Computed values

| compound | space group | method | result | lab value |
|---|---|---|---|---|
| Nb2CuTl3Se12 | P2_1/c | vdW-DF3-opt2 | lattice constant a 9.535 Å; lattice constant b 13.229 Å; lattice constant c 16.918 Å; cell angle β 117.80 degrees | - |
| MnCsBr3 | P6_3/mmc | BLYP | lattice constant a 8.078 Å; lattice constant c 6.719 Å | a = 7.609 Å (CsNiCl3 type) |